GaAlSeS (P3m1) (-1.2% biaxial strain in the (0001) plane) was studied in HSE06@PBE, where its computed Eg equals 2.0 eV.